{"compound": "In6Te3SeS2", "system": "sheet", "method": "DFT-PBEsol", "remark": "doubtful: it includes the strain energy of another functional's geometry", "mixing enthalpy ΔH_mix with respect to In₃Se₂S and In₃Te₂S in the same 2D structure [meV per atom]": -1.358}
{"compound": "In₆TeSe₃S₂", "system": "two-dimensional (2D) nanosheet", "method": "DFT-PBEsol", "remark": "doubtful: it includes the strain energy of another functional's geometry", "mixing enthalpy ΔH_mix with respect to In₃Se₂S and In₃Te₂S in the same 2D structure [meV per atom]": -1.635}